crystal & space group & method & result \\
\hline
sodium aluminum telluride (NaAlTe$_{2}$) & Pna2$_{1}$ & r²SCAN & theoretical density 3.68 g/cm3; energy relative to competing phases 10 meV/atom; cohesion energy 3.13 eV per atom \\
sodium indium aluminum telluride (Na$_{2}$InAlTe$_{4}$) & I$\bar{4}$ & HSE & calculated band gap 2.54 eV \\